Simulation summary

According to DFT-HSE06, N_i in IGZO in P2/m (with its cations ordered, in its lowest form at each charge) (remark: not checked against measurements) has an E(2+/0) - E_VBM of 1.91 eV, a ∂(ε(+2/0) − E_VBM)/∂P of -18 meV/GPa and a pressure coefficient of the depth of the (+2/0) charge transition level below the conduction band edge of 41 meV/GPa.

According to DFT-HSE06, P_Al in w-aluminum nitride (in its lowest form at each charge) (remark: not checked against measurements) has an E(2+/0) - E_VBM of 4.02 eV, a ∂(ε(+2/0) − E_VBM)/∂P of 25 meV/GPa and a pressure coefficient of the depth of the (+2/0) charge transition level below the conduction band edge of 19 meV/GPa.